[PBEsol] CsCl-type CoAl: average volume per atom = 11.3 Å³/atom